{"formula": "amorphous SiO2 with 4.1 OH per 100 Å² of surface", "case": "(cyclopentadienyl)tris(dimethylamido)hafnium adsorbed on a full inhibitor layer of butylphosphonic acid (bound by BuPO3H2 + OH* → PC4H10O3* + H2O; 3.4 per nm²), less one molecule per cell,, surface cell area 1.45 nm²", "xc": "rev-vdW-DF2//r2SCAN+rVV10", "remark": "not checked against measurements; one patch of a glass that a learned potential made; the slab has a lower form", "molecular adsorption energy (negative if bound) [eV]": -0.95}
{"formula": "amorphous InGaZnO4 (a-InGaZnO4)", "case": "Zn atom (bonded to 4 O; 2.51 Å from the defect) at interstitial H (charge +1; as a hydroxyl; nearest metals Zn at 2.3 Å, Zn at 2.4 Å, Zn at 2.5 Å, In at 2.5 Å and In at 2.7 Å)", "xc": "DFT (r2SCAN)", "remark": "not checked against measurements; a learned potential made the glass; without the cell's charged background, about 0.2 eV higher per unit of positive charge; with the core hole its sign may differ", "initial-state Zn 1s binding-energy shift (relative to its element's mean in the defect-free film) [eV]": -0.32, "initial-state Zn 1s binding-energy shift (relative to the same atom without the defect) [eV]": 0.20}
{"formula": "Si", "case": "N at an interstitial site, spin magnetic moments of 1 and 0 μB in charge states 0 and -1, respectively, metastable in charge state 0", "xc": "hybrid DFT (HSE06)", "remark": "such values missed their lab check", "emission width at 0 K (electron capture at charge 0) [eV]": 0.11, "emission width at 0 K (hole capture at charge -1) [eV]": 0.09}
{"formula": "polar orthorhombic HfO2", "sg": "Pca2_1, No. 29", "case": "defect pair of a N-for-O substitution and an Al-for-Hf substitution, ground-state structure at each charge state q", "xc": "hybrid DFT (HSE06)", "remark": "the supercell may bias an open shell's anisotropy; not checked against measurements", "change in formation energy at a hydrostatic volume change of -1.5% (charge -1, Fermi level at the valence band top) [meV]": -23, "change in formation energy at a hydrostatic volume change of +1.5% (charge -1, Fermi level at the valence band top) [meV]": 11, "change in formation energy at -2% biaxial strain in the (001) plane (charge -1, Fermi level at the valence band top) [meV]": -154, "change in formation energy at +2% biaxial strain in the (001) plane (charge -1, Fermi level at the valence band top) [meV]": 1, "change in formation energy at -1% strain under uniaxial stress along [100] (charge -1, Fermi level at the valence band top) [meV]": -7, "change in formation energy at +1% strain under uniaxial stress along [100] (charge -1, Fermi level at the valence band top) [meV]": -8}